Calculated properties

Q: What does LDA give for AlPSe4 in I-4?
A: The volume is 24.2 Å³/atom.

Q: What does N12 give for VMo3N4 in P-3m1?
A: The energy of formation is -0.55 eV/atom.

Task: estimate the PBEsol result for Ga4PAs2Sb in I-4 (uniaxial strain ε = -3% along [110]) (remark: without LO-TO splitting).
Answer: top optical phonon 346 cm-1

Q: What does SCAN give for Sc6Al2CO in Fm-3m?
A: The energy of formation is -1.19 eV/atom.

Task: estimate the HSE06 result for Ti3Zn2Cd in Cmmm.
Answer: energy of formation -0.16 eV/atom

Task: estimate the PBEsol result for K2BaSrSb2 in P-4m2.
Answer: calculated smallest direct gap 1.213 eV

Task: estimate the GFN1-xTB (tight binding) result for In2Ga2BAs5 in I-4m2 (uniaxial strain ε = +4.5% along [110]).
Answer: energy relative to the unstrained cell 6.185 meV/atom and uniaxial stress, positive in tension 2.133 GPa

Task: estimate the r2SCAN+D3(BJ) result for Hf2SnS3Se3 in P3m1 (ε_biax = -1.5% in the (0001) plane).
Answer: lowest optical phonon at the zone centre (negative if imaginary) 18.39 cm⁻¹

Task: estimate the PET-OMAD-S (machine-learned potential) result for RhF3 (rhodium trifluoride) in R-3c.
Answer: bulk modulus 62 GPa

Q: What does PBEsol give for SrCaMgAsP in Cmc2_1?
A: The elastic Debye temperature is 346.4 K.

Task: estimate the PBEsol result for SnCdHgZnS4 in Pm.
Answer: static permittivity 10.4

Task: estimate the HSE06 result for Ni2AuAg in Fm-3m.
Answer: calculated band gap 0.00 eV

Q: What does HSE12s give for In3Al4P4As3 in R3m?
A: The calculated smallest direct gap is 1.564 eV.

Task: estimate the vdW-DF3-opt2 result for TaNbMoRh in P4mm.
Answer: volume 16.2 Å³/atom

Task: estimate the revTPSS result for SrPt3Si2 in P6/mmm.
Answer: volume 17.3 Å³/atom

Task: estimate the r²SCAN result for ZnSnN2 (zinc tin nitride) in R-3m.
Answer: volume 11.2 Å³/atom

Task: estimate the sX-LDA result for CsAuPbTe2 in Cmme (keeping the CsAuCdTe2 lattice).
Answer: calculated smallest direct gap 0.384 eV

Task: estimate the PBEsol result for ZrTiN2 in P4/mmm.
Answer: resistivity times mean free path, ρλ (in the basal plane) 6.464 10⁻¹⁶ Ω m², resistivity times mean free path, ρλ (along c) 6.227 10⁻¹⁶ Ω m² and energy relative to the P-6m2 structure -47.92 meV/atom

Task: estimate the PBEsol+SOC result for MgCd2HgTe4 in Pm (remark: doubtful: it includes the strain energy of another functional's geometry).
Answer: energy of formation -0.42 eV/atom

Q: What does HISS give for WMo2 in P-1 (ε_biax = -1.5% in the (010) plane)?
A: The calculated band gap is 0.00 eV.

Task: estimate the HSE06 result for LiZrPtIn in F-43m.
Answer: calculated band gap 1.44 eV

Task: estimate the HSE06 result for B2 cobalt aluminide (strained +4.5% in shear between [001] and [110]).
Answer: density of states within about 0.2 eV of the Fermi level 0.199 states/eV per atom, mean Fermi velocity 3.625 10⁵ m/s, energy relative to the unstrained cell 12.02 meV/atom and shear stress 7.706 GPa

Task: estimate the r²SCAN result for CdZn3Se3Te in Pmm2 (uniaxial strain ε = +2.4% along [010]).
Answer: volume 25.8 Å³/atom

Q: What does MACE-MPA-0 (machine-learned potential) give for Mg3IrNi2In3 in P-62m?
A: The volume is 17.6 Å³/atom.

Task: estimate the LDA+SOC result for MgRhCu2 in I-4m2 (on the lattice of MgAgCu2).
Answer: density of states within about 0.2 eV of the Fermi level 0.578 states/eV per atom and mean Fermi velocity 4.280 10⁵ m/s

Q: What does PET-OMat-S (machine-learned potential) give for CoPtGe2Si2 in R-3m?
A: The volume is 15.7 Å³/atom.

Q: What does PBEsol give for Sn5Ge2Si3 in Imm2?
A: The density of states within about 0.2 eV of the Fermi level is 0.127 states/eV per atom, the shear modulus (Hill average) is 27.54 GPa, the Young's modulus (Hill average) is 71.02 GPa, the Poisson's ratio (Hill average) is 0.290, the Vickers hardness (empirical estimate) is 4.158 GPa and the longitudinal speed of sound in a polycrystal is 4.320 km/s.

Task: estimate the PBEsol result for Ba4SeTe3 in Cmmm.
Answer: static permittivity 13.5

Task: estimate the LDA result for La2MoWN6 in Pm.
Answer: energy of formation -1.31 eV/atom

Task: estimate the SCAN+rVV10 result for HfAgGa in P-6m2.
Answer: energy of formation -0.33 eV/atom

Q: What does rev-vdW-DF2 give for WS3 (tungsten trisulfide) in P4/ncc?
A: The volume is 24.4 Å³/atom.

Task: estimate the HSE06 result for TiCuAl4 in I4/mmm.
Answer: calculated band gap 0.00 eV